DFT results

## Ni1 Pd2 Pt1 (space group P4/mmm, no. 123)
r²SCAN results
field gradient's asymmetry (Pd): 0.27

## Fe1 Nb2 Ta1 (space group I4/mmm, no. 139)
r2SCAN with spin–orbit coupling results
orbital moments (spins along c, Ta): -0.008 μB
orbital moments (spins along a, Ta): -0.012 μB

## Ge1 O4 Sr2 (space group P2$_1$/c, no. 14), mobile holes (h⁺)
r2SCAN with spin–orbit coupling results
remark: The holes are so heavy that they may hop rather than move in bands, which the calculation assumes
highest power factor over relaxation time (900 K): 8.2 ×10¹⁰ W/(m K² s)

## Au1 Sc2 Zn1 (space group P4/mmm, no. 123)
r²SCAN results
quadrupole coupling size (Au): 157 MHz
highest NQR line (Au): 78.5 MHz

## Cr1 K3 Pu3 S8 (space group R$\bar{3}$m, no. 166)
HSE results
calculated band gap: 0.6 eV

## KAu(SO4)2 (space group C2/c)
r²SCAN results
field gradient Vzz (Au): 5.27 ×10²¹ V/m²
field gradient's asymmetry (Au): 0.33

## Cu1 Ir1 Sc2 (space group P4/mmm, no. 123)
r²SCAN results
quadrupole coupling size (Ir): 62.0 MHz
highest NQR line (Ir): 31.0 MHz

## Au2 Sn7 Sr3 (space group P2/m, no. 10), Au-197 Mossbauer data
r²SCAN results
quadrupole splitting (Au): -0.30 mm/s
field gradient Vzz (Au): -2.75 ×10²¹ V/m²
field gradient's asymmetry (Au): 0.40

## polar orthorhombic ZrO$_2$, Ru-for-Zr substitution (Ru$_{\mathrm{Zr}}$)
HSE results
remark: further charges may be stable
transition level above valence band (0/-1): 2.64 eV
transition level below conduction band (0/-1): 2.87 eV
transition level above valence band (-1/-2): 3.79 eV
transition level below conduction band (-1/-2): 1.71 eV
transition level above valence band (-2/-4): 4.59 eV
transition level below conduction band (-2/-4): 0.92 eV

## Co7 Fe1 (space group P4/mmm, no. 123)
r2SCAN with spin–orbit coupling results
magnetic anisotropy constant: -0.048 MJ/m³
magnetic anisotropy energy: -0.0033 meV per magnetic atom

## Mg7 Ti1 (space group Fm$\bar{3}$m, no. 225)
r2SCAN with spin–orbit coupling results
magnetic anisotropy constant: 0.0005 MJ/m³
magnetic anisotropy energy: 0.0005 meV per magnetic atom

## As2 Ba1 Hg1 Sr1 (space group Cmc2$_1$, no. 36)
r2SCAN+rVV10 results
field gradient Vzz (Hg): 13.2 ×10²¹ V/m²
field gradient's asymmetry (Hg): 0.86
quadrupole coupling size (Hg): 124 MHz
highest NQR line (Hg): 69.1 MHz

## double perovskite Sr2SmSbO6, samarium-site magnesium, in the growth limit that most favours this defect
r2SCAN with HSE06 band edges results
formation energy with Fermi level in mid gap: -0.27 eV

## Au1 Mn1 Se2 (space group R$\bar{3}$m, no. 166)
r²SCAN results
quadrupole coupling size (Au): 541 MHz
highest NQR line (Au): 270 MHz

## Na3IrCl7 (space group Cm)
r2SCAN+rVV10 results
field gradient Vzz (Ir): -32.0 ×10²¹ V/m²
field gradient's asymmetry (Ir): 0.02
quadrupole coupling size (Ir): 632 MHz
highest NQR line (Ir): 316 MHz

## MgRhOsO6 (space group P42nm)
r²SCAN results
field gradient's asymmetry (Rh): 0.50